## m-HfO$_{2}$, nearest-neighbor Lu$_\text{Hf}$–Lu$_\text{Hf}$ pair, total spin moment of 1 μB in the -1 charge state and 0 μB in the -2 charge state, with a metastable structure in the -2 charge state
DD-r²SCAN results
remark: one charge is never the lowest (negative U); the pair isn't bound at some charges; the host also self-traps holes; such values missed their lab check
vertical photoionization energy (hole release from charge -1): 2.78 eV

## anatase TiO$_{2}$ (No. 141), substitutional vanadium impurity at the Ti site, μ$_{tot}$(q = +2) = 1 μB, μ$_{tot}$(q = +1) = 0 μB
DD-r²SCAN results
remark: the same atoms are lower as another defect; the host also self-traps holes; such values missed their lab check
vertical photoionization energy (hole release from charge +2): 2.34 eV